Computed values

hybrid DFT (HSE06) run on Ti₃In [I4/mmm], -1% axial strain in the [001] direction finished: density of electronic states g(E) within roughly 0.2 eV on either side of the Fermi level = 0.559 states/eV per atom, Fermi velocity averaged over the Fermi surface = 3.848 10⁵ m/s, strain energy = 0.995 meV/atom, uniaxial stress (+ tensile, − compressive) = -1.556 GPa
rVV10 run on Ti₂Ge [P6̄2m] finished: density of electronic states g(E) within roughly 0.2 eV on either side of the Fermi level = 0.618 states/eV per atom
DFT (r2SCAN) run on ScGeSb [P4/nmm] finished: density of electronic states g(E) within roughly 0.2 eV on either side of the Fermi level = 0.593 states/eV per atom, intraband plasma frequency ωp (isotropic average) = 5.480 eV, Drude plasma frequency for light polarized in the basal plane = 6.312 eV, orientation-averaged ρλ product = 11.76 10⁻¹⁶ Ω m², ρ0λ within the basal plane = 9.272 10⁻¹⁶ Ω m², c-axis resistivity scaling figure of merit (ρ0λ) = 25.37 10⁻¹⁶ Ω m²
rSCAN run on WSi₃C₄ [Amm2] finished: density of electronic states g(E) within roughly 0.2 eV on either side of the Fermi level = 0.268 states/eV per atom
TM run on Ta₄N₃ [I4/mmm], +0.8% axial strain in the [001] direction finished: density of electronic states g(E) within roughly 0.2 eV on either side of the Fermi level = 0.301 states/eV per atom
DFT-PBEsol run on A15 V3Pt [Pm-3n], +0.75% uniaxial strain along [110] finished: density of electronic states g(E) within roughly 0.2 eV on either side of the Fermi level = 1.425 states/eV per atom, strain energy = 0.613 meV/atom, uniaxial stress (+ tensile, − compressive) = 1.904 GPa
WC run on Pt₃Pd₃Ge₂Si [Amm2] finished: density of electronic states g(E) within roughly 0.2 eV on either side of the Fermi level = 0.263 states/eV per atom
DFT-PBEsol run on Ga₃B₂As₄Sb [Imm2] finished: density of electronic states g(E) within roughly 0.2 eV on either side of the Fermi level = 0.059 states/eV per atom, VRH shear modulus G = 50.51 GPa, Hill Young's modulus EH = 126.2 GPa, ν_VRH = 0.250, Vickers hardness predicted by an empirical model = 7.628 GPa, isotropic aggregate VP = 5.239 km s⁻¹